With GGA-PBEsol, we obtain for Zn4ZrP2Bi2 in P4/mmm a formation energy of -0.08 eV/atom. Calculations on SnSi₃C₂Ge₂ in P3m1, No. 156 with GGA-PBE yield a formation energy of 0.16 eV/atom. Calculations on In₄SSeTe₄ in C2/m, No. 12 with r²SCAN (remark: doubtful: it includes the strain energy of another functional's geometry) yield a formation energy of -0.40 eV/atom. With LDA, we obtain for ZrTiS₄ in P4̄m2, No. 115 a formation energy of -1.43 eV/atom. With PBE+D3, we obtain for Hg₂Zn₂S₃Se in Pm, No. 6 a formation energy of -0.49 eV/atom. With GGA-PBEsol, we obtain for VPO₅ in P4/n, No. 85 a formation energy of -2.33 eV/atom. Experiment gives VPO5 (phase not stated) a formation enthalpy of -2.4556 eV/atom (298 K). Calculations on HfSn₃S₂Se₆ in P3m1, No. 156 with PBE+D3(BJ) yield a formation energy of -0.66 eV/atom. With GGA-PBE, we obtain for SrMgBr₄ in R3̄m, No. 166 a formation energy of -1.71 eV/atom. Calculations on Al₃InN₄ in Amm2, No. 38 (Imm2 order) with SCAN (remark: doubtful: it includes the strain energy of another functional's geometry) yield a formation energy of -1.20 eV/atom. Calculations on Au2PCl in R3m with GGA-PBEsol yield a formation energy of 0.05 eV/atom. With PET-OMat-S+D3(BJ) (machine-learned potential), we obtain for YInN₂ in I4₁/amd, No. 141 a formation energy of -0.91 eV/atom. With SevenNet-l3i5 (machine-learned potential), we obtain for Co9Al2Ge in P-3m1 a formation energy of -0.19 eV/atom. With LDA, we obtain for LuCo₄B in P6/mmm, No. 191 (remark: doubtful: it includes the strain energy of another functional's geometry) a formation energy of -0.37 eV/atom. With r²SCAN, we obtain for ZrVS₄ in P3̄m1, No. 164 (remark: doubtful: it includes the strain energy of another functional's geometry) a formation energy of -1.34 eV/atom. Calculations on WO₃ in P4̄2₁m, No. 113 with GGA-PBEsol yield a formation energy of -2.21 eV/atom. In experiments on WO3 (monoclinic, P21/c), the formation enthalpy is -842.7 kJ/mol (298 K). With GGA-PBEsol, we obtain for Pd₄GeSi₃ in R3, No. 146 (remark: doubtful: it includes the strain energy of another functional's geometry) a formation energy of -0.42 eV/atom. With GGA-PBE, we obtain for Pb₂SnHf₃O₉ in P4/mmm, No. 123 (remark: doubtful: it includes the strain energy of another functional's geometry) a formation energy of -2.60 eV/atom. Calculations on CdMgTe₂ in P3m1, No. 156 with rSCAN (remark: doubtful: it includes the strain energy of another functional's geometry) yield a formation energy of -0.80 eV/atom. Calculations on Ru₃CoNi₄ in P2/m, No. 10 with GGA-PBEsol yield a formation energy of 0.15 eV/atom. With GGA-PBE, we obtain for Ru₂GeSi in P4/mmm, No. 123 a formation energy of -0.40 eV/atom. With GGA-PBE, we obtain for Fe₃Co₄ in R3̄m, No. 166 (remark: doubtful: it includes the strain energy of another functional's geometry) a formation energy of 0.27 eV/atom. With rev-vdW-DF2, we obtain for InScPBr in P4mm, No. 99 a formation energy of -0.81 eV/atom. Calculations on half-Heusler HfNiSi with r²SCAN yield a formation energy of -0.86 eV/atom. Calculations on PbZnS2 in P-6m2 with vdW-DF-C09 (remark: doubtful: it includes the strain energy of another functional's geometry) yield a formation energy of -0.47 eV/atom. Calculations on CuNi in P6̄m2, No. 187 with GGA-PBEsol yield a formation energy of 0.02 eV/atom. Calculations on CaIrO3-type Ga₂O₃ with GGA-PBEsol yield a formation energy of -1.71 eV/atom. Measurements on Ga2O3 (monoclinic, C2/m) find a formation enthalpy of -1089.1 kJ/mol, or -2.2576 eV/atom (298 K). With LDA, we obtain for YAl4N5 in I4/m (remark: doubtful: it includes the strain energy of another functional's geometry) a formation energy of -1.52 eV/atom. Calculations on PdNi3Ge2Si2 in Pm with MACE-MPA-0 (machine-learned potential) yield a formation energy of -0.41 eV/atom. Calculations on Chevrel-phase Mo₆TlS₈ with vdW-DF-cx yield a formation energy of -0.83 eV/atom. Calculations on γ-Ge₃N₄ in Fd3̄m, No. 227 with r²SCAN (remark: doubtful: it includes the strain energy of another functional's geometry) yield a formation energy of -0.09 eV/atom. Experiment gives Ge3N4 (phase not stated) a formation enthalpy of -61.9 kJ/mol, or -0.0917 eV/atom (298 K). With SevenNet-0 (machine-learned potential), we obtain for Pd₂Fe₃ in I4/mmm, No. 139 a formation energy of -0.09 eV/atom. Calculations on HfZrSi₂S₈ in I4̄m2, No. 119 with GGA-PBEsol yield a formation energy of -1.07 eV/atom.